{"compound": "orthorhombic NiRuScZn", "space_group": "Pmmm", "method": "r²SCAN", "distance between the nearest nickel and zinc atoms [angstrom]": 2.63, "distance between the nearest scandium and ruthenium atoms [angstrom]": 2.63}
{"compound": "monoclinic Mg2Pd3Zn4", "space_group": "C2/m", "method": "r²SCAN", "main component V_zz of the EFG tensor at Mg [×10²¹ V/m²]": 1.42, "Mg-site field-gradient asymmetry parameter": 0.03, "magnitude of the Mg quadrupole coupling constant [MHz]": 6.82, "max. NQR freq. (Mg) [MHz]": 2.04}
{"compound": "monoclinic FrH4I3", "space_group": "C2/m", "method": "r2SCAN+rVV10 shifted to the HSE06 gap", "principal refractive index at 589 nm (axis inclined 31° to c)": 1.71, "RI at 589 nm (along b)": 1.78, "RI at 589 nm (vibration direction 46° from a)": 3.66}
{"compound": "hexagonal B2Fe3Hf", "space_group": "P6/mmm", "method": "r²SCAN", "main component V_zz of the EFG tensor at Hf [×10²¹ V/m²]": -4.02, "Hf-site field-gradient asymmetry parameter": 0.00, "magnitude of the Hf quadrupole coupling constant [MHz]": 328, "max. NQR freq. (Hf) [MHz]": 70.2, "main component V_zz of the EFG tensor at Fe [×10²¹ V/m²]": -3.85, "Fe-site field-gradient asymmetry parameter": 0.42}
{"compound": "hexagonal Ga2LaRu3", "space_group": "P6/mmm", "method": "r²SCAN", "real permittivity ε′ at 633 nm": -7.0, "imaginary part of the dielectric function at 633 nm": 16}
{"compound": "TiFe2Co5", "space_group": "I4/mmm", "method": "r²SCAN", "⟨V_Bader⟩(Ti) [Å³]": 9.2, "⟨V_Bader⟩(Fe) [Å³]": 10.9, "⟨V_Bader⟩(Co) [Å³]": 12.6}
{"compound": "cubic Co3Cu3O12Te2", "space_group": "I2_13", "method": "r2SCAN+U", "formation energy [eV atom⁻¹]": -1.13}
{"compound": "tetragonal AuCa2Pd3Sb4", "space_group": "P-4m2", "method": "r²SCAN", "main component V_zz of the EFG tensor at Ca [×10²¹ V/m²]": 0.64, "Ca-site field-gradient asymmetry parameter": 0.45, "magnitude of the Ca quadrupole coupling constant [MHz]": 0.630, "max. NQR freq. (Ca) [MHz]": 0.132}
{"compound": "tetragonal Cs3PaTe8", "space_group": "I-42m", "method": "r2SCAN+rVV10", "electron density-of-states effective mass [mₑ]": 14, "N_c at 300 K [cm^-3]": 1.3e+21, "energy offset of the second conduction band from the first [eV]": 0.00, "effective mass of a hole (m*_h) [mₑ]": 1.1, "hole DOS mass m_dh [mₑ]": 1.6, "effective DOS N_v (T = 300 K) [cm^-3]": 5.1e+19}
{"compound": "monoclinic C6H10Cl6N4Sn", "space_group": "P2_1/c", "method": "r2SCAN+rVV10", "formation energy [eV atom⁻¹]": -0.48}
{"compound": "PbV6O11", "space_group": "Cc", "method": "r2SCAN+U", "effective DOS N_v (T = 300 K) [cm^-3]": 6.6e+20, "separation of the two highest valence bands in the VBM spin channel [eV]": 0.00, "splitting between the highest spin-up and highest spin-down valence states [eV]": 0.07}
{"compound": "rhombohedral BaScSe2", "space_group": "R-3m", "method": "r2SCAN+rVV10", "real permittivity ε′ at 633 nm": 1.6, "imaginary part of the dielectric function at 633 nm": 1.2}